Simulation summary

crystal	symmetry	theory	density of states N(E) averaged over approximately E$_F$ ± 0.2 eV [states/eV per atom]
PtCuZn3	C2/c	HSE06	0.241